Simulation summary

Ga4SnSb2Se in I-4 was studied in the study of doping limits (r2SCAN, against HSE06's band edges), where its EF − EV at the p-type doping limit equals 0.23 eV and its n-type Fermi-level limit below EC equals 0.30 eV.